Simulation summary

| formula | space group | method | result | experiment |
|---|---|---|---|---|
| ScMg2Si2 | P42/mnm | r²SCAN | E_f -0.3 eV per atom | - |
| cubic Sc2O3 | Ia-3 | r2SCAN+U | ρ 3.85 g/cc | density = 3.864 g/cm³ (powder, given as specific gravity) |